DFT results

YPtAs (P6$_3$mc, hexagonal) by mBEEF → volume 20 Å³/atom
ordered In$_{0.75}$Ga$_{0.25}$Se$_{0.75}$S$_{0.25}$ (Cm, monoclinic), 4 GPa by HSE06+D3(BJ) → volume 24 Å³/atom
Mg$_2$Pb$_3$S$_4$Se (R3m, rhombohedral) by LDA → hole mass (harmonic mean over directions) 0.647 m_e
PdSnS$_2$ (R$\bar{3}$m, rhombohedral) by LDA → density of states within about 0.2 eV of the Fermi level 0.570 states/eV per atom, mean Fermi velocity 6.407 10⁵ m/s
Sr$_2$Sc$_2$O$_2$S$_3$ (C2/m, monoclinic) by DD-r2SCANH+SOC → calculated smallest direct gap 3.953 eV
Sc$_5$Y$_3$N$_8$ (P4mm, tetragonal) by r2SCAN+D3(BJ)-ATM → mean electron effective mass 0.26 m_e
zinc tin antimonide (I$\bar{4}$2d, tetragonal), (110) in-plane biaxial strain of +0.75% by optB88-vdW → energy relative to the unstrained cell 0.850 meV/atom, mean in-plane stress, positive in tension 0.604 GPa
thallium indium sulfide (R3m, rhombohedral) by PET-OMAD-S (machine-learned potential) → bulk modulus 51 GPa
SrLaAg$_2$Ga$_2$ (P$\bar{3}$m1, trigonal), uniaxially strained by +1.2% along [11$\bar{2}$0] by HSE06 → calculated band gap 0.0 eV
ordered TaW$_{0.5}$Mo$_{1.5}$ (P4/mmm, tetragonal) by PET-OMat-S (machine-learned potential) (remark: without LO-TO splitting) → highest zone-center phonon frequency 244 cm-1
V2Al (I4/mmm) by OFR2 → volume 14 Å³/atom
Ni$_6$InSb (P$\bar{6}$m2, hexagonal) by PBEsol → lowest optical phonon at the zone centre (negative if imaginary) 101.2 cm⁻¹
BeHg$_2$Zn$_2$Se$_5$ (I$\bar{4}$m2, tetragonal) by r2SCAN → density 6.481 g/cm³, mean distance to the nearest neighbour 2.449 Å, lattice constant a 4.028 Å, lattice constant c 29.56 Å, mean distance from the Be site to its 4 nearest neighbours 2.312 Å
Al2SSe2 (Cm) by PBEsol → lowest optical phonon at the zone centre (negative if imaginary) 50.95 cm⁻¹
Sc3GaN (Pm-3m) by HSEsol → calculated band gap 0.0 eV
ordered Sn$_{0.5}$Ge$_{0.4}$Si$_{0.1}$ (Imm2, orthorhombic) by r2SCAN → volume 28 Å³/atom
ordered Sn$_{0.2}$Ge$_{0.7}$Si$_{0.1}$ (Imm2, orthorhombic) by r2SCAN → formation energy 0.1 eV/atom
wurtzite cadmium monosulfide (P6$_3$mc, hexagonal), uniaxially strained by -2.25% along [1$\bar{1}$00] by r2SCAN → lowest optical phonon at the zone centre (negative if imaginary) 40.78 cm⁻¹
LiBeP (P6$_3$/mmc, hexagonal) by MACE-MPA-0 (machine-learned potential) (remark: doubtful: the cell is unstable against strain in DFT) → elastic constant C11 12.03 GPa, elastic constant C12 170.2 GPa, elastic constant C13 26.84 GPa, elastic constant C33 143.4 GPa, elastic constant C44 -9.46 GPa
Cd$_3$Ga$_2$ (P$\bar{3}$m1, trigonal) by MS-B86bl → density of states within about 0.2 eV of the Fermi level 0.327 states/eV per atom
ordered BaS$_{0.75}$Se$_{0.25}$ (Pm$\bar{3}$m, cubic) by mBJ → hole mass (harmonic mean over directions) 0.714 m_e
Zr$_3$C$_2$ (P$\bar{3}$m1, trigonal), (11$\bar{2}$0) in-plane biaxial strain of +1.5% by PBEsol → volume 16 Å³/atom
CuAlSnTe4 (I-4) by AM05 → shear modulus (Hill average) 18.72 GPa, Young's modulus (Hill average) 47.51 GPa, elastic constant C11 50.80 GPa, elastic constant C12 27.83 GPa, elastic constant C13 25.32 GPa, elastic constant C33 50.34 GPa
Au$_2$HgSiS$_3$Te (Cm, monoclinic), (001)-plane biaxial strain: +2.25%, cell clamped out of plane by r2SCAN → calculated band gap 0.4 eV
ZrTi$_2$Te$_6$ (P$\bar{3}$1m, trigonal) by optB88-vdW → volume 29 Å³/atom
Ga5PAs4 (I-4m2), -0.8% biaxial strain in the (001) plane by HSE06 (remark: without LO-TO splitting) → highest zone-center phonon frequency 366 cm-1
AuSn$_2$Sb (R$\bar{3}$m, rhombohedral), (0001) in-plane biaxial strain of +3% by HSE06 → density of states within about 0.2 eV of the Fermi level 0.379 states/eV per atom, mean Fermi velocity 10.62 10⁵ m/s, energy relative to the unstrained cell 5.551 meV/atom, mean in-plane stress, positive in tension 0.613 GPa
K3Lu3Se2S4 (C2/m) by HSE06 → volume 26 Å³/atom
Ca$_4$AuZn (P4/mmm, tetragonal) by optB88-vdW → formation energy -0.4 eV/atom
HfRuFeAl (F$\bar{4}$3m, cubic) by HSE06 → volume 15 Å³/atom
Mg$_6$HfO$_8$ (Fm$\bar{3}$m, cubic) by PBEsol → static dielectric constant 12
ZnGa$_2$SnN$_4$ (Pmm2, orthorhombic) by PBEsol → bulk modulus 162 GPa